{"compound": "bare Ru(0001) versus 4H-SiC(0001), with one H on each top Si atom", "system": "initial uptake of bis(ethylcyclopentadienyl)ruthenium after the inhibitor (dimethylamino)trimethylsilane (100 Pa; a layer with a one-molecule gap in each cell wherever it stays), precursor at 10 Pa", "method": "transition-state theory on optB88-vdW//r2SCAN+rVV10 (no better than guessing on published processes)", "remark": "r2SCAN+rVV10 missed its lab check on sticking probabilities; first steps on ideal surfaces, not a film's selectivity; this approach missed its lab check on selectivity; uptake on H-terminated SiC is rough; uptake on Ru(0001) may be too high", "log10 of the uptake rate on Ru(0001) over that on H-terminated SiC (150 °C)": 33.5, "log10 of the uptake rate on Ru(0001) over that on H-terminated SiC (250 °C)": 27.9, "log10 of the uptake rate on Ru(0001) over that on H-terminated SiC (350 °C)": 24.1}